First-principles data

an index that was given by hand gives As4Cd3Ga2S4Si2 (P-4) (gap: HSE06, wavelength: 633, pitch: 285, height: 316) (remark: with an index that was given by hand) an efficiency of a flat lens's zone at 633 nm of 78 %, a film's refractive index n at 633 nm of 2.94 and a film's extinction coefficient k at 633 nm of 0.00.